Computed values

Formula  Space group  System  Theory  CBM depth below vacuum [eV]
Mn2SnS6  C2/m  sheet, 1 layer  rVV10  6.0